Simulation summary

crystal  system  functional  net Bader charge of the reacting Ru atom at the TS [e]  net Bader charge of the reacting Ta atom at the TS [e]  net Bader charge of the reacting Cl atom at the TS [e]
bare Ru(0001) surface  reaction TaCl5 → TaCl4* + Cl* at a full inhibitor layer of aniline (bound by aniline → C6H6N* + ½ H2; 1.9 per nm²), less one molecule per cell,, 1.57 nm² surface unit cell  r2SCAN+rVV10  0.12  1.92  -0.56